* Nb on Hf's site beside a vacancy of S in free-standing monolayer 1T-HfS2: dielectric-dependent range-separated hybrid r2SCAN (remark: such values missed their lab check) (0/1−) CTL above the VBM 2.83 eV, (0/1−) CTL below the CBM 0.22 eV, ε(0/-1) − E_vac -4.66 eV
* orthorhombic Hf3Ni2Si3 in Cmcm, r²SCAN geometry, a < b < c setting: r2SCAN with spin–orbit coupling G/A (ballistic) across (001) 0.420 ×10¹⁵ S/m², G/A (ballistic) across (100) 0.310 ×10¹⁵ S/m², G/A (ballistic) across (010) 0.446 ×10¹⁵ S/m², G/A (ballistic) across (110) 0.340 ×10¹⁵ S/m², G/A (ballistic) across (101) 0.326 ×10¹⁵ S/m², G/A (ballistic) across (011) 0.436 ×10¹⁵ S/m²
* SiH3CH3* → CH3* + SiH3* step on Si-terminated RhSi(011), MnP prototype, with b < a < c: rev-vdW-DF2 (remark: not checked against measurements) reaction energy relative to isolated adsorbed species, without coadsorbate interactions -1.06 eV
* Ga-on-Al substitutional defect near the amorphous Al2O3/amorphous InGaZnO4 heterointerface, 0.5 Å into the amorphous Al2O3 from interface 1, at a site bonded to 4 O, Fermi level at the VBM of amorphous InGaZnO4, against α-Ga and fcc Al: HISS (remark: one site in one model; a hybrid's energy for a metal is a doubtful reference; not checked against measurements) formation energy of the defect with charge q = 0 3.25 eV
* clean (110) surface of molybdenum, O atom (in C8H10O2Ru; bonded to C, and to 2 Mo of the surface; one of 2 alike) of the adsorbed product of the step Ru(dmbd)(CO)3 → Ru(dmbd)(CO)2* + CO* (dmbd = 2,3-dimethylbutadiene), adsorbate coverage of 0.89 per nm²: PBEsol ΔSCF on r2SCAN+rVV10 geometries (remark: not checked against measurements; the product may have lower forms) O 1s binding energy shift vs. C-bonded O in gaseous Ru(dmbd)(CO)3 after adding the work function of the surface without the adsorbate -2.97 eV
* otherwise H-terminated 4H-SiC(000-1), reaction C2H4(g) → C2H4* (addition to dangling bonds; one C atom bonds to the bare site) at a bare C atom, co-adsorbed H on an adjacent C, slab supercell with 0.98 nm² surface area per side: transition-state theory on rev-vdW-DF2//r2SCAN+rVV10 (remark: r2SCAN+rVV10 missed its lab check on barriers) log10 of the gas-surface reaction rate in s⁻¹ per free site at a reactant gas pressure of 1 Torr and 1100 °C 2.9, log10 of the gas-surface reaction rate in s⁻¹ per free site at a reactant gas pressure of 1 Torr and 1350 °C 3.0, log10 of the gas-surface reaction rate in s⁻¹ per free site at a reactant gas pressure of 1 Torr and 1600 °C 3.1
* gas-phase reaction SiCl(CH3)3 + Si(NH2)3 → Si(CH3)3 + SiCl(NH2)3, second reactant: a molecular model of a K centre, which is a threefold Si with an unpaired electron; surface modeled: silicon nitride: PW6B95-D3(BJ)//ωB97X-D3(BJ) (remark: not checked against measurements) Δ‡H at 298 K (doublet PES, referenced to separated reactants) 43.0 kJ/mol
* amorphous mixed oxide of indium, gallium and zinc in the atomic proportions 1:3:2, Zn atom (bonded to 5 O at 2.02 to 2.22 Å), melt-quench model no. 7, without defects: r²SCAN (remark: such values missed their lab check; a learned potential made the glass) ⁶⁷Zn quadrupolar coupling constant C_Q 9.3 MHz, EFG asymmetry parameter η 0.75